First-principles data

[PBE+U] SrCoSiO₄ [Pnma]: net magnetic moment = 0.00 μB per atom